Calculated properties

| Formula | Space group | Case | Method | Remark | Result |
|---|---|---|---|---|---|
| intermetallic CaSn<sub>2</sub> | P-3m1 | [11-20] axis strained by +4.5%, remaining dimensions unchanged | LAK | - | uniaxial stress σ (positive in tension) 2.269 GPa |
| α-germanium nitride | - | -2.4% strain applied along the [11-20] axis | DFT (r2SCAN) | - | uniaxial stress σ (positive in tension) -6.177 GPa |
| intermetallic Ca<sub>2</sub>Pt<sub>5</sub>AuAl<sub>4</sub> | Cmmm | +1.5% strain applied along the [001] axis | DFT-PBEsol | - | uniaxial stress σ (positive in tension) 3.173 GPa |
| Cu<sub>2</sub>TeBr<sub>6</sub> | R-3 | -1.2% strain applied along the [1-100] axis | HSE06+D3 | doubtful: the cell may not be fully relaxed | uniaxial stress σ (positive in tension) -0.306 GPa |
| nitrogen (N) | C2/c | [001] axis strained by +2%, remaining dimensions unchanged | r2SCAN+D3(BJ) | - | uniaxial stress σ (positive in tension) 0.180 GPa; E<sub>strain</sub> -0.665 meV atom⁻¹ |
| Ti<sub>2</sub>Sn<sub>3</sub>S<sub>7</sub>Se<sub>3</sub> | P3m1 | +1.5% strain applied along the [11-20] axis | rVV10 | - | uniaxial stress σ (positive in tension) 1.422 GPa |
| delafossite PdCoO2 | R-3m | +1% uniaxial strain along [0001] | DFT (r2SCAN) | - | uniaxial stress σ (positive in tension) 5.038 GPa |
| Cu<sub>2</sub>CdSiSSe<sub>3</sub> | Cm | [100] axis strained by +1.6%, remaining dimensions unchanged | TM | - | uniaxial stress σ (positive in tension) 1.748 GPa |
| BiTeS | C2/m | [010] axis strained by +3.6%, remaining dimensions unchanged | DFT-PBEsol | - | uniaxial stress σ (positive in tension) 1.789 GPa |
| SnPb<sub>3</sub>F<sub>4</sub>Br<sub>4</sub> | Cm | [010] axis strained by +1.6%, remaining dimensions unchanged | r2SCAN+rVV10 | - | uniaxial stress σ (positive in tension) 1.022 GPa |
| Ba<sub>2</sub>LaTaO<sub>6</sub> (barium lanthanum tantalum oxide) | R-3 | +2.4% strain applied along the [1-100] axis | r2SCAN-L | doubtful: the cells may differ in a second way, such as a distortion that only some of them made, so their differences needn't come from the stated change | uniaxial stress σ (positive in tension) 2.927 GPa |
| NaAcSbH | P-6m2 | +1% strain applied along the [0001] axis | SevenNet-l3i5+D3(BJ) (machine-learned potential) | - | uniaxial stress σ (positive in tension) 0.829 GPa |
| Si<sub>3</sub>Se<sub>4</sub> | Pbam | -1.6% strain applied along the [010] axis | DFT-PBEsol | - | uniaxial stress σ (positive in tension) -1.855 GPa |
| ZrTiSnS<sub>6</sub> (zirconium titanium tin sulfide) | P3m1 | -1% strain applied along the [11-20] axis | rVV10 | - | uniaxial stress σ (positive in tension) -1.217 GPa |
| NaAg<sub>2</sub>ScCl<sub>6</sub> (sodium silver scandium chloride) | R-3 | +1% strain applied along the [1-100] axis | hybrid DFT (HSE06) | - | uniaxial stress σ (positive in tension) 0.275 GPa |
| 2H-MoTe2 | P63/mmc | -1.5% uniaxial strain along [0001] | DFT (LDA) | - | uniaxial stress σ (positive in tension) -0.897 GPa |
| Si<sub>2</sub>CGe | Pmm2 | -1.5% strain applied along the [010] axis | hybrid DFT (HSE06) | - | uniaxial stress σ (positive in tension) -3.464 GPa |